Simulation summary

Calculations on hexagonal Li2W2CN2 in P6_3/mmc with r2SCAN yield a net spin moment of 0.00 Bohr magnetons per atom.

Calculations on tetragonal Sr2Bi2O4Te in I4_1/amd with r2SCAN+rVV10 yield a net spin moment of 0.00 Bohr magnetons per atom.